First-principles data

| crystal | symmetry | system | functional | surface energy σ [J m⁻²] |
|---|---|---|---|---|
| Fe2TiO5 | Cmcm | (100) surface | r2SCAN | 1.02 |